Formula & Space group & Case & Method & Remark & Result \\
\hline
fluorinated (110) surface of rutile GeO$_2$, with terminal and bridging F at 5.6 and 5.6 nm⁻² respectively & - & etch step *GeF2 + *O + HF(g) + HF(g) → *GeF2-F + *O-H + HF(g) (HF splitting its H-F bond over GeF2 and O, with a second HF as the proton's relay), initial Ge coordination: O at 1.84, O at 1.84, O at 1.86, O at 1.86, F at 1.92, F at 1.92 Å, lateral cell area 1.07 nm² & r2SCAN+rVV10 & sensitive to the slab's thickness & theoretical electronic gap of the starting thin slab model, counting surface states 2.75 eV; theoretical band gap of the thin slab at the transition state, including surface states 2.80 eV \\
corundum (Al$_2$O$_3$) & - & complex of a carbon dopant on an aluminum site and an yttrium dopant on an aluminum site, charge 0, spin 1/2, about C1 symmetry, nucleus: O with 4 Al at 1.85 to 1.98 Å, 2.5 Å from the atom with the most spin & DD-PBE0 on HSE06 geometries & - & ¹⁷O A$_{iso}$ -11.8 MHz; ¹⁷O anisotropic hfi parameter (A∥ − a)/2 -4.00 MHz; ¹⁷O quadrupolar coupling constant C$_Q$ 2.56 MHz; N↑ − N↓ in the atom's Voronoi cell 0.025 electrons \\
CdF$_2$(111) surface & - & reaction Cd* + F* + HNMe2(g) → Cd(NMe2)* + HF(g) at a top Cd atom (originally bonded to 7 F), 1.50 nm² supercell & RPBE//r2SCAN+rVV10 & not checked against measurements; a state may be metastable & ligand-uptake reaction energy 1.46 eV \\
Ge$_4$S$_3$Se & P$\bar{1}$ & bismuth dopant on a sulfur site, alloy with ordered site occupancy, 2i crystallographic site with 3 adjacent germanium atoms, 2.43 Å away on average & hybrid DFT (HSE06) & - & r$_{min}$(Bi–Ge), charge state q = +1 2.75 angstrom; distance of the Bi atom from the lattice site, charge +1 0.09 angstrom; r$_{min}$(Bi–Ge), charge state q = 0 2.74 angstrom; distance of the Bi atom from the lattice site, charge 0 0.18 angstrom; r$_{min}$(Bi–Ge), charge state q = -1 2.74 angstrom; distance of the Bi atom from the lattice site, charge -1 0.30 angstrom \\
cyclo[CCH$_2$CH$_2$CHCHCH$_2$CH$_2$CH] on N-covered Ir(111), θ(N) = 3.7 nm⁻² & - & supercell area of 1.61 nm² & rev-vdW-DF2 & this method missed its lab check on clean surfaces; the clean surface's cell may differ in width & shift in adsorption energy vs. the clean surface (positive if weaker) 0.28 eV \\
L10 TiAl(101) / 2.9 O atoms per nm² / L10 TiAl(101) junction & - & from bottom to top, no twist between close-packed directions, aligned leads & RPBE & the same calculation in r2SCAN missed its lab check; an idealized interface & minimum work of separation 2.46 J/m2 \\
4H-CSi & - & complex of a silicon-on-carbon antisite defect and a silicon-on-carbon antisite defect, 4H polytype, charge +1, spin 1/2, on the hexagonal site of C and the hexagonal site of C, about Cs symmetry, nucleus: Si with 4 C at 1.86 to 1.89 Å, 3.75 Å from the atom with the most spin, mean of 2 alike & r2SCAN on HSE06 geometries & - & N↑ − N↓ in the atom's Voronoi cell 0.004 electrons \\
OZn & - & complex of a silicon dopant on a zinc site and a tin dopant on a zinc site, charge +2, Cs symmetry, local vibrational mode: the 5th highest of 6, mostly of atoms other than the defect's Si, in a phonon gap & DFT (r2SCAN) & - & KE(O)/KE(mode) for O at 1.66 Å from defect Si (higher ratio of 2 such atoms) 0.34; KE(O)/KE(mode) for O at 1.66 Å from defect Si (lower ratio of 2 such atoms) 0.29; fractional contribution to the kinetic energy of the mode from one oxygen atom located 1.67 Å from the defect silicon 0.27 \\
bixbyite In2O3 & Ia-3 & Ir on In's site, on the In site with 6 O neighbours at a mean 2.18 Å, net spin 3 μB at charge +3 and 2 μB at charge +2 & DFT (r2SCAN) & one charge would lose its carrier to a band; such energies were too low in their lab check & vertical transition energy for radiative electron capture, initial charge state +3 1.16 eV \\
F-containing Σ = 17 (530)[001] symmetrical tilt boundary in BCC W & - & W-site substitution, solute areal density 3.42 nm⁻² & LAK + Landauer transport & the same calculation in r2SCAN missed its lab check on pure metals' clean boundaries; the solute changed the boundary's structure; may not be converged & increase in resistance-area product over the clean boundary -0.020 fΩ m²; resistance-area product 1.75 fΩ m²; electron reflection coefficient R (mean) 56.2 %; Landauer–Büttiker conductance per unit area 0.3213 ×10¹⁵ S/m² \\
amorphous Hf2Si2O5N2 & - & reaction Si-N + HBr → Si-Br + H-N of one molecule with one Si-N bond, at one 1.75 Å bond picked for a low transition state and as typical, with the attacked Si bonded to 2 O and 2 N, and the leaving N to 3 Si at angles of 110° and 120° to the bond & PBE0-D3(BJ) on r2SCAN+rVV10 geometries & the same calculation in r2SCAN+rVV10 missed its lab check on reaction energies; a learned potential made the glass; other bonds change too; the search is unsure in glasses with a metal; the attacked bond doesn't fully break & energy of the product minus that of the free molecule plus the empty glass 0.69 eV \\
Al2Ti & Cmmm & interstitial N next to a vacancy of Al, vacancy on the 2b Al site, with the a axis shorter than b & DFT-PBEsol & not checked against measurements & formation energy relative to the most stable N site in the extreme Al-rich limit, where a native defect has zero formation energy 1.61 eV; formation energy relative to the most stable N site in the extreme Ti-rich limit, where a native defect has zero formation energy 0.87 eV; formation energy relative to the most stable N site, at the midpoint of the chemical potential range 1.24 eV \\